Calculated properties

According to PBEsol, LaRu2Si2N (space group #139) (-1.5% [110] uniaxial strain) has an average DOS within approximately ±0.2 eV of the Fermi level of 0.317 states/eV per atom, an E_strained − E_unstrained of 2.060 meV per atom and a stress along the uniaxial loading direction (positive for tension) of -2.933 GPa.

At the r2SCAN level, AuAgF6 (space group R-3) shows an average electron effective mass of 1.27 m0.

According to vdW-DF, ZrSi2C3 (space group #44) (-3% [010] uniaxial strain) has a cell volume per atom of 12.6 Å³ per atom.

According to r2SCAN, Ruddlesden–Popper Sr3Ti2O7 has a cell parameter a of 3.902 Å, a c-axis length of 20.34 Å, a density of 5.045 g/cm3, a nearest-neighbor distance averaged over all atoms of 2.111 Å, a shortest O–X distance (X in the first shell) of 1.951 Å and a maximum first-shell O–neighbour separation r_max of 1.985 Å. Experimentally, it has a = 3.9 Å (Ruddlesden-Popper n=2).